amorphous phase of InGaZnO4 (270 K/ps quench), In atom (bonded to 4 O; 3.65 Å from the defect) at an O vacancy (charge 0; the missing O was bonded to 1 In, 2 Ga and 1 Zn; nearest metals In at 1.2 Å, Ga at 1.7 Å, Ga at 2.3 Å, Zn at 2.6 Å and In at 3.6 Å) | LAK on r2SCAN geometries (remark: such values missed their lab check, which had only other elements; a learned potential made the glass) | quadrupole coupling C_Q of ¹¹⁵In 192 MHz